According to DFT (PBEsol), Ni2GeTi (space group Pmmn) has a lowest zone-center optical phonon frequency (negative if imaginary) of 96.28 cm-1.